Simulation summary

1. orthorhombic Mg2ZnS3 (Cmc21), temperature: 300: r2SCAN+rVV10 lattice thermal conductivity κ_L in the c direction at room temperature from the phonon BTE with the r2SCAN functional 15.59 W/mK
2. monoclinic HgGa4Sb4Te (Cm), temperature: 300: r2SCAN+rVV10 lattice thermal conductivity κ_L in the c direction at room temperature from the phonon BTE with the r2SCAN functional 2.22 W/mK
3. orthorhombic ZnIn2SnO6 (Ibca), temperature: 300: r²SCAN lattice thermal conductivity κ_L in the c direction at room temperature from the phonon BTE with the r2SCAN functional 5.45 W/mK
4. tetragonal In3GaP4 (I-42m), temperature: 300: r²SCAN lattice thermal conductivity κ_L in the c direction at room temperature from the phonon BTE with the r2SCAN functional 40.55 W/mK
5. tetragonal ZnIn2SnP4 (I-4), temperature: 300: r²SCAN lattice thermal conductivity κ_L in the c direction at room temperature from the phonon BTE with the r2SCAN functional 38.75 W/mK
6. Cd5TeS4 (I-4m2): r²SCAN lattice thermal conductivity κ_L in the c direction at room temperature from the phonon BTE with the r2SCAN functional 3.09 W/mK
7. orthorhombic AgZnGaSe3 (C2221), temperature: 300: r²SCAN lattice thermal conductivity κ_L in the c direction at room temperature from the phonon BTE with the r2SCAN functional 1.74 W/mK
8. orthorhombic MgHg2Te3 (Imm2), temperature: 300: r²SCAN lattice thermal conductivity κ_L in the c direction at room temperature from the phonon BTE with the r2SCAN functional 0.79 W/mK
9. orthorhombic AgCdGaTe3 (C2221), temperature: 300: r²SCAN lattice thermal conductivity κ_L in the c direction at room temperature from the phonon BTE with the r2SCAN functional 2.01 W/mK
10. 6H-carborundum, temperature: 300, grain: 1: r²SCAN lattice thermal conductivity κ_L in the c direction at room temperature from the phonon BTE with the r2SCAN functional 267.32 W/mK [experiment: thermal conductivity 273 W/(m K) (6H, single crystal, along c, 300 K, semi-insulating)]
11. tetragonal Ag2ZnSnTe4 (I-4): r²SCAN lattice thermal conductivity κ_L in the c direction at room temperature from the phonon BTE with the r2SCAN functional 1.70 W/mK
12. tetragonal CdBe4Te5 (I-4), temperature: 300: r2SCAN+rVV10 lattice thermal conductivity κ_L in the c direction at room temperature from the phonon BTE with the r2SCAN functional 11.26 W/mK
13. orthorhombic SrZn2O3 (Cmc21), temperature: 300, grain: 20: r²SCAN lattice thermal conductivity κ_L in the c direction at room temperature from the phonon BTE with the r2SCAN functional 5.32 W/mK
14. GaAl2N3 (Cmc21), temperature: 300: r²SCAN lattice thermal conductivity κ_L in the c direction at room temperature from the phonon BTE with the r2SCAN functional 113.31 W/mK, r2SCAN isotope effect P = (κ_pure − κ_nat)/κ_nat on the lattice thermal conductivity at room temperature 3.63 %
15. orthorhombic Ga3BO6 (Pnma), temperature: 300: r²SCAN lattice thermal conductivity κ_L in the c direction at room temperature from the phonon BTE with the r2SCAN functional 6.12 W/mK
16. rhombohedral CaBi2Se4 (R-3m): r2SCAN+rVV10 lattice thermal conductivity κ_L in the c direction at room temperature from the phonon BTE with the r2SCAN functional 0.93 W/mK, phonon mean free path at 50% cumulative lattice thermal conductivity at room temperature (BTE, r2SCAN) 24.3 nm, average lattice thermal conductivity κ_L at room temperature without isotope scattering (Boltzmann transport equation, r2SCAN) 2.43 W/mK, proportion of heat-carrying phonon scattering due to four-phonon interactions in an r2SCAN BTE calculation at room temperature 7.5 %
17. As2Te2S (P21/c), temperature: 300: r2SCAN+rVV10 lattice thermal conductivity κ_L in the c direction at room temperature from the phonon BTE with the r2SCAN functional 3.03 W/mK
18. monoclinic Mg3Ga2Se6 (C2), temperature: 300: r²SCAN lattice thermal conductivity κ_L in the c direction at room temperature from the phonon BTE with the r2SCAN functional 6.88 W/mK
19. monoclinic AgAuO2 (C2/m), temperature: 300: r²SCAN lattice thermal conductivity κ_L in the c direction at room temperature from the phonon BTE with the r2SCAN functional 6.11 W/mK
20. rhombohedral NaHoSe2 (R-3m), temperature: 300, grain: 20: r²SCAN lattice thermal conductivity κ_L in the c direction at room temperature from the phonon BTE with the r2SCAN functional 1.41 W/mK
21. tetragonal HgZn3Te4 (I-42m), temperature: 300: r2SCAN+rVV10 lattice thermal conductivity κ_L in the c direction at room temperature from the phonon BTE with the r2SCAN functional 2.56 W/mK
22. monoclinic Sc3Ga5O12 (Pm), temperature: 300: r²SCAN lattice thermal conductivity κ_L in the c direction at room temperature from the phonon BTE with the r2SCAN functional 10.50 W/mK
23. rhombohedral CaAl2Sb2O7 (R-3), temperature: 300: r²SCAN lattice thermal conductivity κ_L in the c direction at room temperature from the phonon BTE with the r2SCAN functional 4.21 W/mK
24. monoclinic Ag2MgGeO4 (Pc), temperature: 300: r²SCAN lattice thermal conductivity κ_L in the c direction at room temperature from the phonon BTE with the r2SCAN functional 0.78 W/mK